DFT results

Formula & Symmetry & Case & Theory & Remark & Result \\
\hline
tetragonal Hf$_2$Al intermetallic & I4/mcm & - & DFT-PBEsol & - & density of states within about 0.2 eV of the Fermi energy 1.039 states/eV per atom \\
RuO2 & P42/mnm & - & DFT-HSE06 & - & density of states within about 0.2 eV of the Fermi energy 0.181 states/eV per atom \\
rhombohedral FeZn$_5$ intermetallic & R32 & - & r2SCAN+rVV10 & not the ground state & density of states within about 0.2 eV of the Fermi energy 0.393 states/eV per atom; spin polarization ratio near the Fermi energy -44.46 %; maximum site-projected spin moment 2.720 Bohr magnetons \\
tetragonal WAl intermetallic & P4/nmm & - & HSE12s+SOC & - & density of states within about 0.2 eV of the Fermi energy 0.368 states/eV per atom; average Fermi velocity 5.403 10⁵ m/s \\
orthorhombic CrNi$_5$ intermetallic & Cmmm & - & optB86b-vdW & - & density of states within about 0.2 eV of the Fermi energy 1.606 states/eV per atom; spin polarization ratio near the Fermi energy 31.77 %; maximum site-projected spin moment 1.688 Bohr magnetons \\
tetragonal ZrV$_2$B$_2$ (zirconium vanadium boride) & I4/mmm & - & DFT-PBEsol & - & density of states within about 0.2 eV of the Fermi energy 0.517 states/eV per atom; Hill-averaged shear modulus G$_H$ 129.7 GPa; Young's modulus (Voigt–Reuss–Hill average) 325.7 GPa; single-crystal elastic constant C11 320.6 GPa; single-crystal elastic constant C12 233.2 GPa; single-crystal elastic constant C13 98.31 GPa \\
tetragonal SrZn$_2$MgGa intermetallic & I4mm & - & DFT-HSE06 & - & density of states within about 0.2 eV of the Fermi energy 0.381 states/eV per atom \\
tetragonal SrCaZn intermetallic & P4/nmm & - & MS1 & - & density of states within about 0.2 eV of the Fermi energy 1.066 states/eV per atom \\
orthorhombic HfNb$_2$C (hafnium niobium carbide) & Cmmm & - & LAK & - & density of states within about 0.2 eV of the Fermi energy 0.466 states/eV per atom; average Fermi velocity 4.331 10⁵ m/s \\
tetragonal SrHfAu$_2$ intermetallic & P4/mmm & constrained to the SrHfPd$_2$ lattice & r2SCAN+rVV10 & - & density of states within about 0.2 eV of the Fermi energy 0.672 states/eV per atom \\
monoclinic TaPtSe$_3$Te & Cm & (100) biaxial strain, ε$_∥$ = -3.6%, ε$_⊥$ = 0 & rVV10 & doubtful: the average over energy may be far from the value at the Fermi level itself, and can even change the other way & density of states within about 0.2 eV of the Fermi energy 0.563 states/eV per atom \\
orthorhombic HfV$_2$WN$_4$ (hafnium vanadium tungsten nitride) & Pmm2 & constrained to the HfNb$_2$WN$_4$ lattice & MS-B86bl & - & density of states within about 0.2 eV of the Fermi energy 0.347 states/eV per atom \\
tetragonal SnGe$_7$C$_2$ & I-4m2 & under biaxial strain of +1% in the (100) plane & DFT (LDA) & doubtful & density of states within about 0.2 eV of the Fermi energy 0.172 states/eV per atom \\
Zr2Zn3Si & Pmm2 & on the lattice of Zr2Zn3Ga & DFT-PBEsol & - & density of states within about 0.2 eV of the Fermi energy 0.432 states/eV per atom \\
tetragonal RuAuSn$_4$ intermetallic & P4/mmm & - & rVV10 & - & density of states within about 0.2 eV of the Fermi energy 0.503 states/eV per atom \\
cubic VFe$_3$Se$_4$ (vanadium iron selenide) & P-43m & - & vdW-DF-cx & - & density of states within about 0.2 eV of the Fermi energy 1.034 states/eV per atom; spin polarization ratio near the Fermi energy -65.52 %; maximum site-projected spin moment 2.849 Bohr magnetons \\